First-principles data

With PBEsol, we obtain for RbNaLi2Se4 [No. 164] ((2,2) superlattice) a directionally averaged hole effective mass (harmonic mean) of 0.881 m0. Calculations on AlN [F-43m] with r2SCAN (remark: doubtful) yield a directionally averaged hole effective mass (harmonic mean) of 0.681 m0. Calculations on NaLaSn2O6 [No. 123] with LDA (remark: doubtful) yield a directionally averaged hole effective mass (harmonic mean) of 2.200 m0. Calculations on ZrBr2Cl2 [No. 3] ((2,2) superlattice) with LDA (remark: doubtful) yield a directionally averaged hole effective mass (harmonic mean) of 1.651 m0. Calculations on Mg2SSe [R3m] with PBEsol+D3 (remark: doubtful) yield a directionally averaged hole effective mass (harmonic mean) of 0.569 m0. With LDA, we obtain for Al2AsP [No. 156] ((1,1) superlattice) a directionally averaged hole effective mass (harmonic mean) of 0.319 m0. Calculations on ZrSnSe2S2 [No. 156] ((2,2) superlattice) with r2SCAN yield a directionally averaged hole effective mass (harmonic mean) of 0.379 m0. Calculations on Sr2ZrTiO6 [No. 123] ((2,2) superlattice) with PW91 (remark: doubtful) yield a directionally averaged hole effective mass (harmonic mean) of 1.397 m0. Calculations on SbAsSSeI2 [No. 6] ((1,1) superlattice) with mBJ yield a directionally averaged hole effective mass (harmonic mean) of 1.167 m0. Calculations on K2SeBr3Cl3 [No. 160] ((1,1) superlattice) with PBE (remark: doubtful) yield a directionally averaged hole effective mass (harmonic mean) of 1.476 m0. With optB88-vdW, we obtain for KLaHfTiO6 [Pm] (1 + 1 superlattice) (remark: doubtful) a directionally averaged hole effective mass (harmonic mean) of 1.380 m0. Calculations on WMoSe2S2 [P-6m2] (2 + 2 superlattice) with LDA yield a directionally averaged hole effective mass (harmonic mean) of 0.777 m0.